Calculated properties

When interstitial hydrogen near the interface between GeO₂ and Ge(001) (0.8 Å deep in the amorphous GeO₂ measured from interface #1, number of O bonds 1 for charge +1 e and 1 for charge -1 e) is calculated with r2SCAN (remark: one site in one model; one charge is only metastable; the H stays a proton, with its electrons on the stack's own atoms; the same calculation in HSE06 missed its lab check), the (+1/0) charge transition level above the Ge VBM is 0.50 eV. We ran HISS on Ge DB with Ge_2O backbonding near the Al₂O₃/Ge(001) interface (at a depth of 0.2 Å in Ge, measured from interface 2 between its lower (001) face and Al₂O₃) (remark: one site in one model; the same calculation in HSE06 failed its lab check on Si and SiC) and found that its (+1/-1) charge transition level above the Ge VBM is 0.47 eV.